First-principles data

PET-OMat-S (machine-learned potential) gives Pt3Ni3Pb2 (P-4m2) a min. optical phonon freq. at Γ (imag. as negative) of 53.49 1/cm.
r²SCAN gives V2FeO3F3 (P2_1) a max. atomic spin moment ms of 3.780 Bohr magnetons.
PET-OMat-S (machine-learned potential) gives Y2GaAlP4 (Cm) a min. optical phonon freq. at Γ (imag. as negative) of 39.35 1/cm.
MEAM (force field) gives Fe2Ni (C2/m) (-1% biaxial strain in the (001) plane) a strain energy of 1.603 meV atom⁻¹ and a ⟨σ∥⟩ (tension positive) of -2.242 GPa.